Computed values

DD-r2SCAN gives yttrium-site zinc in bixbyite Y2O3 (on the Y site with 6 O neighbours at a mean 2.28 Å, net spin 1 μB at charge -2 and 0 μB at charge -3) (remark: it has rearranged away from the named sites; one charge is never the lowest (negative U); such values missed their lab check) a reorganization energy in charge state -2, from the optimized geometry of charge state -3 of 1.53 eV, a Huang–Rhys factor in charge state -2, starting from the geometry of charge state -3 of 39, an effective harmonic phonon energy of the q = -2 potential energy curve in the -2/-3 configuration coordinate diagram of 35 meV, a reorganization energy in charge state -3, from the optimized geometry of charge state -2 of 1.39 eV, a Huang–Rhys factor in charge state -3, starting from the geometry of charge state -2 of 44 and an effective harmonic phonon energy of the q = -3 potential energy curve in the -2/-3 configuration coordinate diagram of 28 meV.